Task: estimate the r²SCAN+rVV10 + transition-state theory with a kT/h prefactor result for a Si dangling bond (backed by three Si, a centre of the Pb family) near the interface of SiO2/Si(110) interface (0.9 Å into the Si from interface 1, total charge 0, reaction: Si• + HF → Si-F + H) (remark: one path at one site in one model; the released atom ends up bonded, not free; not checked against measurements).
Answer: log10(k_forward [s⁻¹]), ZPE included, at 125 °C 2.9, log10(k_forward [s⁻¹]), ZPE included, at 400 °C 7.2, log10(k_rev/s⁻¹) with zero-point energy correction at 125 °C -1.1 and log10(k_rev/s⁻¹) with zero-point energy correction at 400 °C 4.8